First-principles data

We ran PBE0-D3(BJ)//ωB97X-D3(BJ) on the gas-phase dissociative electron attachment e⁻ + GeHEt → GeEt⁻ + H (remark: not checked against measurements) and found that its thermochemical threshold energy at 0 K is 1.89 eV.